1. (101)-oriented α-cristobalite SiO2 with a single-silanol surface concentration of 4.9 × 10¹⁴ cm⁻², C atom (in a molecule with no bond to the surface; bonded to 4 C) of intact adsorbed tBuCOOH, coverage 0.61 per nm²: r²SCAN ΔSCF on r²SCAN+rVV10 geometries (remark: its lab check passed, but had no case like this) core-level C 1s binding energy (from the vacuum level of the adsorbate-free surface, calibrated to one measured line) 291.23 eV
2. hydroxylated α-Al2O3(0001) surface with 15.3 bridging OH groups per nm², C atom (in C6H6N; bonded to N and 2 C) of the adsorbed product of the step OH* + aniline → NHPh* + H2O, coverage 0.73 per nm²: PBEsol ΔSCF on r²SCAN+rVV10 geometries (remark: the product may have lower forms) core-level C 1s binding energy (from the vacuum level of the adsorbate-free surface, calibrated to one measured line) 289.64 eV
3. Ru(0001) with one hcp-bound O atom per four top-layer Ru atoms (2×2 periodicity), C atom (in C8H10O2Ru; bonded to 3 H and C; one of 2 alike) of the adsorbed product of the step Ru(dmbd)(CO)3 → Ru(dmbd)(CO)2* + CO* (dmbd = 2,3-dimethylbutadiene), coverage 0.99 per nm²: RPBE ΔSCF on r²SCAN+rVV10 geometries (remark: its lab check passed, but had no case like this; the product may have lower forms) core-level C 1s binding energy (from the Fermi level, calibrated to one measured line) 284.46 eV
4. OH-terminated m-HfO2(-111) (terminal OH: 2.3 nm⁻², bridging OH: 2.3 nm⁻²), C atom (bonded to H, C and N; 2.6 Å above the adsorbate-free surface's top heavy atom) of intact adsorbed imidazole, coverage 0.76 per nm²: r²SCAN ΔSCF on r²SCAN+rVV10 geometries (remark: its lab check passed, but had no case like this) core-level C 1s binding energy (from the vacuum level of the adsorbate-free surface, calibrated to one measured line) 291.66 eV
5. Si(100)-(2×1) with two H atoms per dimer, one at each end, C atom (in C3H7O; bonded to H, O and 2 C) of reacted acetone (turned into C3H7O (with H from the slab, on Si)), coverage 0.85 per nm²: r²SCAN ΔSCF on r²SCAN+rVV10 geometries (remark: other products may be lower) core-level C 1s binding energy (from the vacuum level of the adsorbate-free surface, calibrated to one measured line) 290.95 eV
6. bare Mo(110), C atom (in C4H10AlO; bonded to 3 H and Al) of reacted AlMe2(OiPr) (split into C4H10AlO (on Mo) and CH3 (on Mo)), coverage 0.89 per nm²: PBEsol ΔSCF on r²SCAN+rVV10 geometries (remark: its lab check passed, but had no case like this; other products may be lower; the hole is probably overscreened in this small cell; a charge-transfer final state, so the main line may lie higher) core-level C 1s binding energy (from the Fermi level, calibrated to one measured line) 283.85 eV